SCAN run on TiSi₂O₆ in C2, using the SnSi₂O₆ cell parameters finished: calculated band gap = 4.83 eV
PBEsol run on NbBiPb₂O₆ in Pmm2, using the Ba₂BiNbO₆ cell parameters (remark: doubtful) finished: harmonic mean of the directional hole effective masses = 1.375 m_0
LDA run on TiZrHf₂O₈ in P-42m, (001) biaxial strain, ε_∥ = -1.5%, ε_⊥ = 0 (remark: doubtful) finished: harmonic mean of the directional hole effective masses = 2.323 m_0, strain energy per atom = 9.791 meV per atom
GFN1-xTB (tight binding) run on ordered Ge₀.₂₅Si₀.₇₅ in P-4m2 finished: stiffness matrix element C44 = 51.82 GPa
PBEsol run on TlSbO₃ in R-3 finished: harmonic mean of the directional hole effective masses = 1.001 m_0
TPSS run on Sn₂Co₃Ag₃ in R3m, non-spin-polarized (remark: doubtful: it includes the strain energy of another functional's geometry) finished: ΔE vs. the FM-initialized calculation = 90.97 meV per Co atom
r2SCAN run on L12 triiron aluminide finished: magnetic moment per atom = 1.79 μB per atom; vs observed: Fe3Al (Fm-3m): saturation moment per atom = 1.3 μB
HSE06 run on TiGeO₄ in Cmmm finished: calculated band gap = 2.59 eV
PBEsol run on MnBiFe2O6 in R3 (remark: not the ground state) finished: calculated band gap = 0.00 eV
PBE+D3 run on SnP in I4mm finished: N(E) within ~0.2 eV of E_F = 0.249 states/eV per atom, average Fermi velocity = 13.56 10⁵ m/s
PBEsol run on vanadium aluminum carbide MAX phase, under uniaxial strain of +3% in the [0001] direction finished: N(E) within ~0.2 eV of E_F = 0.564 states/eV per atom, strain energy per atom = 9.429 meV per atom, applied uniaxial stress (σ > 0 for tension) = 8.390 GPa
PBE+U run on Sn₄Pt₄Eu in P6₃/mmc finished: magnetic moment per atom = 0.77 μB per atom
PBE run on Cr4Tl13Sb4 in I-4m2 finished: largest local spin magnetic moment μ_spin = 3.500 μB
AM05 run on ordered Hg₀.₅Zn₀.₅Te in P6₃mc finished: calculated minimum vertical band gap = 0.168 eV
revTPSS run on WZrN₂ in P-3m1 (remark: doubtful: it includes the strain energy of another functional's geometry) finished: heat of formation = -0.82 eV/atom
PBE+U run on Bi2CoNiO6 in C2/c finished: lattice constant a = 9.510 Å, b-axis length = 5.403 Å, lattice constant c = 9.650 Å, cell angle beta (conventional cell) = 108.1 degrees